{"formula": "(100) Fe6AlAsN2 surface", "sg": "I-42m", "case": "7.8 Å thin film", "xc": "GGA-PBEsol", "work function φ [eV]": 4.0}
{"formula": "Fe3Co2Ni3", "sg": "P-4m2", "xc": "SevenNet-l3i5 (machine-learned potential)", "K0 [GPa]": 200}
{"formula": "(100) InAlO3 surface", "sg": "C2/m", "case": "18.9 Å thin film", "xc": "PBE+D3(BJ)", "valence band maximum below the vacuum level [eV]": 6.7}
{"formula": "TiO2", "sg": "Pnma", "xc": "GGA-PBE", "lattice parameter along the a axis [Å]": 5.982, "unit-cell parameter b [Å]": 3.773, "lattice constant c [Å]": 9.064, "mass density [g/cm³]": 2.593, "mean nearest-neighbour distance [Å]": 1.843, "shortest interatomic distance [Å]": 1.788, "experiment": "TiO2 (tetragonal): density = 4.24 g/cm³ (X-ray)"}
{"formula": "PbSnSTe", "sg": "R3m", "xc": "HSE", "calculated bandgap energy [eV]": 0.3}
{"formula": "(010) LiNO2 surface", "sg": "Imm2", "case": "12.9 Å thin film", "xc": "GGA-PBE", "mean nearest-neighbour distance [Å]": 1.484, "height difference between the highest and lowest nuclei in the film [Å]": 12.16, "shortest interatomic distance [Å]": 1.247}
{"formula": "(110) CoRhAl2 surface", "sg": "P4/mmm", "case": "6.2 Å thin film", "xc": "GGA-PBE", "work function φ [eV]": 4.8}
{"formula": "BePdF6", "sg": "R-3", "xc": "SevenNet-0 (machine-learned potential)", "G_VRH [GPa]": 29.82, "Young's modulus E in the Hill approximation [GPa]": 74.91, "second-order elastic constant C11 [GPa]": 84.57, "second-order elastic constant C12 [GPa]": 10.30, "second-order elastic constant C13 [GPa]": 43.72, "second-order elastic constant C33 [GPa]": 130.8}
{"formula": "HfNbC2", "sg": "P4/mmm", "case": "neutral B interstitial, 32-atom cell, from the pure elements", "xc": "GGA-PBEsol", "remark": "doubtful", "E_f [eV]": 2.5}
{"formula": "Zn2PBr", "sg": "R3m", "case": "sheet, 2 layers", "xc": "PBE+D3(BJ)", "remark": "doubtful", "valence band maximum below the vacuum level [eV]": 4.1}
{"formula": "ZrSiN2O", "sg": "Cc", "xc": "HSE", "calculated min. direct gap [eV]": 4.640}
{"formula": "MoO3-II", "xc": "rev-vdW-DF2", "remark": "doubtful", "harmonic mean of the directional hole effective masses [m₀]": 1.743}
{"formula": "ZrTiCSe", "sg": "R3m", "case": "sulfur incorporated on the selenium sublattice (S(Se)), sublattice concentration 1/7", "xc": "GGA-PBEsol", "lattice parameter along the a axis [Å]": 3.347, "lattice constant c [Å]": 18.03, "⟨d⟩ from the doped site to its 6 NNs [Å]": 2.671, "ΔV_atom/V_atom [%]": -0.895}
{"formula": "TiPt3Si4", "sg": "Pm", "case": "zinc incorporated on the silicon sublattice (Zn(Si)) (site 2 of 4), sublattice concentration 1/16", "xc": "GGA-PBE", "substitution energy [eV]": 0.4}
{"formula": "HfTe2", "sg": "P-3m1", "case": "atomically thin sheet, number of layers: 2", "xc": "optB88-vdW", "work function φ [eV]": 5.0}
{"formula": "SnGeS4", "sg": "P2/m", "case": "atomically thin sheet, 1L nanosheet", "xc": "PET-OMat-S+D3(BJ) (machine-learned potential)", "heat of formation [eV atom⁻¹]": -0.4}
{"formula": "ε-FeSi-type NiSi", "xc": "optB88-vdW", "remark": "doubtful: it includes the strain energy of another functional's geometry", "heat of formation [eV atom⁻¹]": -0.3, "experiment": "NiSi (Pnma): formation enthalpy = -20.6 kcal/mol (298 K)"}
{"formula": "Ge3Si3N8", "sg": "P-6", "xc": "GGA-PBE", "calculated max. energy gap near EF [eV]": 2.965, "calculated occupied-unoccupied gap [eV]": 2.965}
{"formula": "TiTaSi4", "sg": "F222", "case": "(110) surface, 4.1 Å film", "xc": "GGA-PBEsol", "work function φ [eV]": 4.2}
{"formula": "(11-20) CdSe surface", "sg": "P6_3/mmc", "case": "4.1 Å thin film", "xc": "PET-OMat-S (machine-learned potential)", "surface energy [J/m^2]": 0.0}
{"formula": "(001) rocksalt ScP surface", "case": "13.3 Å thin film", "xc": "GGA-PBE", "mean nearest-neighbour distance [Å]": 2.621, "height difference between the highest and lowest nuclei in the film [Å]": 10.78, "shortest interatomic distance [Å]": 2.569}
{"formula": "GaAlP2", "sg": "P1", "case": "indium incorporated on the gallium sublattice (In(Ga)) (site 1 of 4), sublattice concentration 1/8", "xc": "LDA", "lattice parameter along the a axis [Å]": 3.857, "unit-cell parameter b [Å]": 8.602, "lattice constant c [Å]": 10.19, "⟨d⟩ from the doped site to its 4 NNs [Å]": 2.486, "ΔV_atom/V_atom [%]": 1.492}
{"formula": "ZrTiC2", "sg": "P4/mmm", "case": "(110) surface, 6.8 Å film", "xc": "LDA", "work function φ [eV]": 4.3}
{"formula": "delta-MoN", "sg": "P6_3mc", "case": "neutral nitrogen self-interstitial (N(i)), supercell of 32 atoms, under molybdenum-rich conditions", "xc": "revPBE", "remark": "doubtful: it includes the strain energy of another functional's geometry", "E_f [eV]": 8.1}